Computed values

r²SCAN+U gives Ge3MoO6 [C2221] (remark: the magnetic order is undecided) a net moment of 0.20 μB/atom.